Computed values

TiO$_2$(001) (anatase, hydroxylated, terminal OH at 4.7 nm⁻²), surface Ti atom (bonded to 6 O; 1.5 Å below the adsorbate-free surface's top heavy atom) beside reacted NF3 (split into NO (with O from the slab, with no bond to the surface) and 3 × F (on Ti)), coverage 0.78 per nm² by PBEsol ΔSCF on r2SCAN+rVV10 geometries (remark: its lab check passed, but had no case like this; the real surface's full reconstruction is left out; other products may be lower; less sure for a transition metal in a compound) → E$_B$(Ti 2p3/2) − E$_B$(substrate Ti 2p3/2) -0.04 eV
clean C54-TiSi$_2$(001) slab, Ti atom (bonded to 4 F, and to 2 Si of the surface) of intact adsorbed TiF4, coverage 0.64 per nm² by r2SCAN ΔSCF on r2SCAN+rVV10 geometries (remark: its lab check passed, but had no case like this; the thin slab distorts; the surface is metastable, as it has a lower form; less sure for a transition metal in a compound) → E$_B$(Ti 2p3/2) − E$_B$(substrate Ti 2p3/2) 2.24 eV, ΔBE_initial(Ti 2p3/2) vs. substrate peak 2.56 eV, core-hole screening contribution to the Ti 2p3/2 BE shift relative to the substrate signal -0.32 eV